With RPBE//r2SCAN+rVV10, we obtain for the reaction Al* + 3 F* + 3 SiCl4(g) → Al vacancy + AlCl3(g) + 3 SiFCl3(g) at a top Al atom (originally bonded to 3 O and 3 F) on surface-fluorinated α-Al2O3(0001), 15.3 F nm⁻² (1.37 nm² cell) (remark: r2SCAN+rVV10 missed its lab check on which materials etch) a ΔE_rxn per atom removed (overall reaction) of 1.68 eV. Calculations on lone strontium atom on a free-standing one-layer 1T-SnS2 membrane with one missing S atom in the top face with r2SCAN+rVV10 (remark: not checked against measurements; a trap on the path costs more to leave; the highest hop lies on one face, not in the crossing) yield an energy barrier for penetration through the sheet from above, measured from the landing site of 1.13 eV and a ΔE‡ for upward passage through the sheet, relative to the landing site on the lower face of 1.47 eV. Calculations on Pca21-phase Hf0.5Zr0.5O2 doped with 3.12% La and 3.12% Y (cation-site basis) and containing 1.56% compensating O vacancies (O-site basis) (stress-free, one quasi-random Hf15Zr15LaYO63 cell) with r2SCAN+rVV10 (remark: not checked against measurements) yield an average high-frequency dielectric constant ε_∞ of 4.85. Calculations on a Ga atom (bonded to 5 O; 3.81 Å from the defect) at an O vacancy holding one H (charge -1; as H on metal; the missing O was bonded to 3 Ga; nearest metals Ga at 1.7 Å, Ga at 1.9 Å, Ga at 2.3 Å, Ga at 3.4 Å and Ga at 3.6 Å) in amorphous Ga2O3 with r²SCAN (remark: such values missed their lab check; a learned potential made the glass; metals trap two of the electrons, and in HSE06 such forms are almost never as stable as charge +1) yield a ⁷¹Ga NMR quadrupolar coupling parameter C_Q of 12.4 MHz and an asymmetry parameter η of the electric field gradient tensor of 0.74.